Calculated properties

Within r²SCAN, an H atom (neighbours Zn at 1.80 Å (which has 3 O), In at 1.95 Å (5 O), Zn at 2.07 Å (3 O); nearest O at 2.66 and 2.77 Å; H at 2.17 Å) at an O vacancy holding two H (charge +1; as two H on metals; the missing O was bonded to 1 In and 3 Zn; nearest metals Zn at 1.8 Å, In at 2.0 Å, Zn at 2.1 Å, Zn at 3.0 Å and Zn at 3.1 Å) in InGaZnO4 (amorphous, low density, 4.75 g/cm³) (remark: a learned potential made the glass; the structure isn't a minimum in HSE06; this form is never the stable one in HSE06) is found to have an isotropic hyperfine coupling a_iso(¹H) of 171 MHz, a ¹H HFCC (smallest-magnitude principal component) of 166 MHz, a middle eigenvalue of the ¹H hyperfine matrix (ordered by magnitude) of 169 MHz and a largest-magnitude principal value of the ¹H hyperfine tensor of 177 MHz.